PET-OMAD-S (machine-learned potential) gives orthorhombic strontium platinum germanide (Sr₂PtGe) (space group #38) a bulk modulus of 47 GPa.
PET-OMat-S (machine-learned potential) predicts that tetragonal Ca-Eu-Zn-Ga compound CaEu₂Zn₂Ga (space group #107) has a bulk modulus of 33 GPa.
LDA predicts that tetragonal NaRbK₂OI₂ (space group #107) has a bulk modulus of 20 GPa.
PBEsol gives tetragonal cesium zinc chloride (Cs₂ZnCl₄) (space group #139) a bulk modulus of 19 GPa.
PET-OMat-S (machine-learned potential) predicts that tetragonal tungsten titanium silicide (WTiSi₄) (space group #129) has a bulk modulus of 165 GPa.
SevenNet-0 (machine-learned potential) gives orthorhombic strontium manganese iridium arsenide (SrMnIrAs₂) (space group #22) a bulk modulus of 54 GPa.
PBEsol gives trigonal sodium tin arsenide (NaSnAs) (space group #156) a bulk modulus of 29 GPa.
PET-OMAD-S (machine-learned potential) gives cubic Ru-Ir compound RuIr₇ (space group #225) a bulk modulus of 383 GPa.
PBEsol predicts that orthorhombic iron tungsten boride (FeWB₄) (space group #71) has a bulk modulus of 291 GPa.
PET-MAD-S 1.6 (machine-learned potential) predicts that rhombohedral Ag-Cu-Al compound AgCuAl₄ (space group #166) has a bulk modulus of 98 GPa.
PBEsol predicts that rhombohedral scandium oxide (Sc₃O) (space group #167) has a bulk modulus of 93 GPa.
PET-OMAD-S (machine-learned potential) gives tetragonal cadmium mercury selenide (CdHg₄Se₅) (space group #82) a bulk modulus of 50 GPa.
HSE06 gives orthorhombic Ga₃GeSe₂ (space group #71) a bulk modulus of 63 GPa.
PET-OMAD-S (machine-learned potential) gives monoclinic Ta₃NbAsBi₃ (space group #8) a bulk modulus of 128 GPa.
HSE06+D3(BJ) gives trigonal niobium tin sulfide (Nb₃SnS₈) (space group #164) a bulk modulus of 42 GPa.
PBEsol predicts that Ge6MoWCo4 (space group I4/mmm) has a bulk modulus of 194 GPa.